DFT results

With DFT-r2SCAN, we obtain for the (100) surface plane of Na2O10Sr4 [P2_1/c] an ionization energy of 3.09 eV.
With r²SCAN+rVV10, we obtain for the (110) surface plane of In2SnTe [I-42d] an ionization energy of 4.67 eV.
Calculations on the (100) surface plane of O5STi [Pnma] with DFT-r2SCAN yield an ionization energy of 8.77 eV.
Calculations on the (201) surface plane of Ga2HgO4 [C2/m] with DFT-r2SCAN yield an ionization energy of 7.13 eV.